bare (0001)-oriented ruthenium surface, C atom (bonded to 3 H and C; one of 2 alike) of intact adsorbed iPrOH, surface concentration Γ = 0.99 nm⁻²
functional: RPBE ΔSCF on r2SCAN+rVV10 geometries
remark: not checked against measurements
core-level C 1s binding-energy shift (relative to C bonded to 3 H and C in gaseous iPrOH, after adding the adsorbate-free surface's work function): -1.18 eV

amorphous InGaZnO4, O atom (bonded to 1 In and 2 Zn; 3.19 Å from the defect) at an O vacancy (charge +2; the missing O was bonded to 2 In and 2 Zn; nearest metals Zn at 2.2 Å, In at 2.4 Å, In at 2.4 Å, Ga at 3.0 Å and Zn at 3.5 Å)
functional: DFT-r2SCAN
remark: not checked against measurements; a learned potential made the glass; includes a lasting rearrangement of the glass; without the cell's charged background, about 0.2 eV higher per unit of positive charge; with the core hole its sign may differ
initial-state oxygen 1s core-electron binding energy minus its mean value in the film without defects: -0.32 eV
O 1s binding energy shift in the initial-state approximation, relative to the same atom without the defect: 0.38 eV

the gas-phase reaction RuO4 + SiH(OSiH3)3 → RuH(O)3(OSi(OSiH3)3), second reactant: a molecular model of a hydride; surface modeled: silica
functional: transition-state theory with Eckart tunneling on ωB97M-V//ωB97X-D3(BJ)
remark: not checked against measurements
decadic logarithm of the fraction of reactive collisions in the infinite-pressure limit at 100 °C: -24.2
decadic logarithm of the fraction of reactive collisions in the infinite-pressure limit at 200 °C: -20.2
decadic logarithm of the fraction of reactive collisions in the infinite-pressure limit at 300 °C: -17.6
decadic logarithm of the fraction of reactive collisions in the infinite-pressure limit at 400 °C: -15.8

gaseous VCp⁻, sextet, anion of: (cyclopentadienyl)vanadium
functional: PBE0-D3(BJ)//ωB97X-D3(BJ)
remark: a ground state's spin is unsure
electronic energy difference E(quartet) − E(sextet): 0.16 eV

a-Al2O3 (7.2 OH/nm²), full inhibitor layer of acetic acid (bound by AcOH + OH* → C2H3O2* + H2O), 1.11 nm² surface unit cell, packing density 5.4 molecules/nm²
functional: r2SCAN+rVV10
remark: this method missed its lab check on layers' densities and losses; one patch of a glass that a learned potential made; the full layer is unfavourable at 200 °C and 100 Pa; the slab has a lower form
total reaction energy of the layer divided by its number of molecules: -0.33 eV
ΔE_rxn for re-adsorbing the most weakly bound molecule: 0.05 eV

(111) surface of silicon with every outermost atom terminated by a single hydrogen atom, etch step (*Si)3Si• + HCl(g) → (*Si)3SiCl + H(g) (the dangling bond taking Cl from HCl), 1.15 nm² slab model
functional: r2SCAN+rVV10
Si–Cl distance of the newly created bond at the product geometry: 2.09 Å

α-quartz SiO2 (#154), Fe at the Si position, charge -2, spin 2, about C2 symmetry, nucleus: O with 2 Si at 1.60 to 1.61 Å, 3.54 Å from the atom with the most spin, mean of 2 alike
functional: r2SCAN on HSE06 geometries
remark: in a test radical the isotropic part was over 25% off the all-electron value
¹⁷O Fermi contact term: -0.04 MHz
axial component of the ¹⁷O hyperfine tensor, (A∥ − A_iso)/2: -0.24 MHz

CH3C(CH)(CH3)NH2* + O* -> CH3C(C)(CH3)NH2* + OH* on Mo (110)
functional: RPBE//rev-vdW-DF2
remark: not checked against measurements
reaction energy E_rxn, non-interacting separate adsorbates: 0.57 eV

NH2/NH-terminated amorphous Si3N4 (4.3 NH2/nm², 4.3 NH/nm²), tricarbonyl(trimethylenemethane)ruthenium adsorbed on a full inhibitor layer of dichlorodimethylsilane (bound by SiMe2Cl2 + H* → SiC2H6Cl* + HCl; 2.6 per nm²), 1.16 nm² surface unit cell, gas-phase pressure of 10 Pa
functional: transition-state theory on rev-vdW-DF2//r2SCAN+rVV10
remark: not checked against measurements; one patch of a glass that a learned potential made; the slab has a lower form; with estimated vibrations
log10 of the equilibrium fractional coverage by the intact molecule at 250 °C, ignoring reactions: -9.7

W (#229), freestanding 0.73-nm-thick (111)-oriented thin film, thickness 8 ML, temperature 300 K, current direction [1-21]
functional: RPBE on rescaled r2SCAN geometries
remark: not checked against measurements; functionals differ widely on its moments
ballistic conductance divided by width (G_b/W): 6.48 G₀/nm
ballistic electrical conductance divided by cross-section area: 0.680 ×10¹⁵ S/m²
bulk-normalized ballistic conductance per area: 0.796
σ/σ_bulk in the constant relaxation time approximation with τ = τ_bulk: 0.261
G↑/(G↑ + G↓) in the ballistic limit (↑ = majority spin): 54 %

cubic diamond (C), N at an interstitial site, neutral charge state with 1 unpaired electron
functional: DFT-PBEsol
remark: from a small supercell, whose images affect the defect strongly
on-site IFC of N (softest axis): 10.4 eV/Å²
intermediate principal value of the onsite force-constant tensor Φ_ii of the nitrogen atom: 69.5 eV/Å²
on-site IFC of N (stiffest axis): 103 eV/Å²

bond cleavage in Ta(NH3)F4* yielding Ta(NH3)F3* + F* on ε-TaN(10-11) terminated by N atoms
functional: RPBE//rev-vdW-DF2
remark: the barrier may be too low, as DFT didn't follow the whole path
reaction barrier measured from the adsorbed reactant: 0.07 eV

the aqueous conversion of [CaF(OH)(H2O)6] (distorted square antiprismatic, singlet) to [CaF(OH)(H2O)5] (capped trigonal prismatic, singlet), balanced by liquid water
functional: LC-ωPBE-D3(BJ)/SMD//B3LYP-D4 with no outer waters
remark: not checked against measurements
standard Gibbs energy change (ΔG°, 25 °C): -10.9 kJ mol⁻¹

substrate-free HfO2 film 6 cation layers thick, cut parallel to the (101) plane of the tetragonal P42/nmc crystal, indexed on a 3.6 × 3.6 × 5.2 Å cell, bare, doped with 1 Ce for Hf per 45 Å² cell, dopants in the outermost cation layer
functional: PBEsol on r2SCAN+rVV10 geometries
remark: the same calculation in r2SCAN+rVV10 missed its lab check; the doped film is only metastable
segregation energy from the film's middle (negative if favorable): -1.088 eV per Ce

Co(CO) + I⁺ + 2e⁻ channel in the electron ionization of gas-phase CoI(CO)
functional: ωB97M-V//ωB97X-D3(BJ)
remark: not checked against measurements; includes a large, rough spin-orbit shift; spin-contaminated
thermochemical threshold E_th(0 K): 13.79 eV

a-HfO2 (6.7 OH/nm²), tetrakis(tert-butoxo)hafnium adsorbed on a full inhibitor layer of acetylacetone (enol) (bound by Hacac + OH* → C5H7O2* + H2O; 3.3 per nm²), slab cell with a surface area of 1.19 nm²
functional: HSE06-D3(BJ)//r2SCAN+rVV10
remark: not checked against measurements; crowded by its periodic images; one patch of a glass that a learned potential made
energy change on adsorption of the intact molecule (negative if bound): -1.08 eV

the gas-phase dissociative ionization e⁻ + CH2FCH=CH2 → CH2FCHCH⁺ (rearranged) + H + 2 e⁻, parent molecule: 3-fluoropropene
functional: B2GP-PLYP-D3(BJ)//ωB97X-D3(BJ)
remark: this method's mean absolute error is over its lab check's limit
thermochemical threshold E_th(0 K): 12.64 eV

amorphous In-Ga-Zn oxide (In:Ga:Zn = 1:3:2), Zn atom (neighbours O at 1.92, 1.96, 2.03 and 2.49 Å; nearest metal Ga at 2.82 Å; 1.78 Å from the defect) at an O vacancy (charge +1; the missing O was bonded to 1 In, 1 Ga and 2 Zn; nearest metals Ga at 1.6 Å, Zn at 1.8 Å, In at 2.6 Å, Zn at 2.8 Å and Ga at 3.4 Å)
functional: HSE06 on r2SCAN geometries
remark: not checked against measurements; a learned potential made the glass; the isotropic part lacks core polarization; this form is never the stable one in HSE06
isotropic ⁶⁷Zn hyperfine coupling constant: 82.2 MHz
⁶⁷Zn hyperfine coupling A_xx (smallest-magnitude principal value): 76.5 MHz
⁶⁷Zn hyperfine principal value (intermediate in magnitude): 78.0 MHz
largest-magnitude principal value of the ⁶⁷Zn hyperfine tensor: 92.2 MHz

TiN (#225), Ag diffusion by exchange with a vacancy, substitutional on the Ti site, paired with V_Ti
functional: RPBE on r2SCAN geometries
remark: the same calculation in r2SCAN missed its lab check
Q at fixed vacancy concentration: 3.02 eV

[VOF(OH)2] (solvent: water), singlet with a tetrahedral ligand arrangement
functional: ωB97M-V/SMD//B3LYP-D4 with no outer waters
V–F Wiberg bond index: 0.71
Wiberg bond index between vanadium and the oxo oxygen: 2.04
Wiberg index for the vanadium–hydroxide bond: 1.01